{"compound": "wurtzite AlN", "space_group": "P63mc", "system": "Hf on Al's site next to a vacancy of N, charge -1, spin 1/2, about C1 symmetry, nucleus: Hf with 4 N at 2.09 to 2.93 Å, part of the defect and with the most spin", "method": "HSE06", "atomic spin population (Voronoi partitioning) [electrons]": 0.333, "s contribution to the site's PAW-sphere spin magnetisation [electrons]": 0.002, "PAW-sphere p spin population of the atom [electrons]": 0.019, "d-orbital spin population in the atom's PAW sphere [electrons]": 0.182}